DFT results

Ba2Cu15Pd2 in No. 166
functional: r²SCAN
calculated band-gap energy: 0.00 eV

Al6GaZn5 in No. 12
functional: r²SCAN
volume-normalised absorption cross-section of a small spherical particle in water over 400–700 nm: 4.1 μm²/μm³
volume-normalised absorption cross-section of a small spherical particle in water over 700–1350 nm: 1.3 μm²/μm³

MnIr5 in Amm2
functional: r²SCAN
D(EF) with spin-orbit interaction: 1.01 per eV per atom
atomisation energy per atom including spin-orbit effects: 5.97 eV atom⁻¹

Sc4Mo2C3S3 in C2/c
functional: r²SCAN
Sc 3d orbital occupancy per atom: 1.8
Mo 4d orbital occupancy per atom: 5.0
EF-referenced center of mass of the occupied Mo 4d partial DOS: -3.50 eV
C 2p orbital occupancy per atom: 3.3
EF-referenced center of mass of the occupied C 2p partial DOS: -3.61 eV
S 3p orbital occupancy per atom: 4.7

CuRuZn3 in No. 63
functional: r²SCAN
real relative permittivity (n² − k²) at 633 nm: -2.0
imaginary part of the dielectric constant at a wavelength of 633 nm: 17

AuI2K5O2 in No. 55
functional: r2SCAN+rVV10
elastic stiffness C11: 44.5 GPa
elastic stiffness C12: 20.9 GPa
elastic stiffness C13: 13.9 GPa
elastic stiffness C22: 50.5 GPa
elastic stiffness C23: 13.8 GPa
elastic stiffness C33: 51.9 GPa

SrRu2O6 in P-31m
functional: r²SCAN
electron density-of-states effective mass: 5.8 m₀
effective density of states at the conduction band edge at 300 K: 3.5e+20 cm^-3
splitting between the lowest CB and the next like-spin CB: 0.08 eV
mh*: 1.8 m₀
hole DOS mass mdh: 5.0 m₀
300 K effective density of valence-band states NV: 2.8e+20 cm^-3

MgSn in Amm2
functional: r²SCAN
450 nm reflectance: 75 %
550 nm reflectance: 78 %
633 nm reflectance: 83 %
650 nm reflectance: 84 %

Ba6CoCu7O24Sr2 in No. 25
functional: r²SCAN
Ba-5d N(EF) per eV per Ba atom: 0.020
Sr-4d N(EF) per eV per Sr atom: 0.020
Cu-3d N(EF) per eV per Cu atom: 0.27
Co-3d N(EF) per eV per Co atom: 0.22
O-2p N(EF) per eV per O atom: 0.47

C2H9Cl2NNiO4 in No. 4
functional: r2SCAN+U+rVV10
elastic stiffness C44: 16.7 GPa
elastic stiffness C55: 14.9 GPa
elastic stiffness C66: 16.1 GPa
elastic stiffness C15: 1.0 GPa
elastic stiffness C25: -0.4 GPa
elastic stiffness C35: -5.3 GPa

BaBiCaI in No. 166
functional: r2SCAN+rVV10 shifted to the HSE06 gap
calculated excess of the optical onset over the energy gap: 0.17 eV
direct optical absorption onset E_onset at 10 μm⁻¹: 2.70 eV
α_dir(589 nm): 0.00 per μm
ideal solar cell efficiency η (thickness L = 0.5 μm, direct absorption): 12.0 %

Fe2Ga in No. 189
functional: r²SCAN
imaginary part of the interband dielectric function at 3 eV: 13
imaginary part of the interband dielectric function at 5 eV: 6.9

As2MnNiZr4 in No. 6
functional: r²SCAN
maximum ρλ over the transport axes: 84.4 ×10⁻¹⁶ Ω m²

AlCd3Pt4 in No. 123
functional: r²SCAN
electronic DOS at the Fermi energy: 0.26 per eV per atom

Hf5Sb2V in No. 140
functional: r²SCAN
D(EF) with spin-orbit interaction: 0.77 per eV per atom

zinc diselenite in No. 15
functional: r²SCAN
EFG Vzz (Zn): -1.06 ×10²¹ V/m²
EFG asymmetry (Zn): 0.42
Zn NQCC (absolute value): 3.11 MHz
highest-frequency Zn NQR line: 0.905 MHz
EFG Vzz (Se): -37.5 ×10²¹ V/m²
EFG asymmetry (Se): 0.48